Simulation summary

crystal, case, method, remark, result
bare (001)-oriented monoclinic WO₃ surface, "ordered monolayer of C6H6O (R-OH → RO* + H*, R = phenyl, H* on a surface anion), 1-molecule cell, 1.84 molecules/nm²", BEEF-vdW on rev-vdW-DF2 geometries, "this kind of calculation missed its lab check; such changes were mostly too negative; protons moved, so the layer isn't quite the equation's product", "ΔWF upon coating (vacuum-level offset, band bending not included) -0.92 eV"
bare Ir(111) substrate, "ordered monolayer of the carboxylic acid C3H6O2 (R-COOH → RCOO* + ½ H2, R = ethyl), 1-molecule cell, 5.24 molecules/nm²", optB88-vdW on rev-vdW-DF2 geometries, this kind of calculation missed its lab check; such changes were mostly too negative; noisy by about 0.05 eV, work function shift relative to the uncoated surface -2.23 eV
clean (110) facet of RuAl, "ordered monolayer of the thiol C11H22S (R-SH → RS* + ½ H2, R = undec-10-enyl), 2-molecule cell, 5.32 molecules/nm²", r2SCAN+rVV10 on rev-vdW-DF2 geometries, this kind of calculation missed its lab check; r2SCAN+rVV10's magnetism here may be an artefact; such changes were mostly too negative, work function shift relative to the uncoated surface -1.08 eV
clean (100) facet of MgO, "ordered monolayer of the amine C8H19N (R-NH2 → RNH2*, R = octyl), 2-molecule cell, 3.25 molecules/nm²", rev-vdW-DF2, this kind of calculation missed its lab check; such changes were mostly too negative, "ΔWF upon coating (vacuum-level offset, band bending not included) -1.32 eV"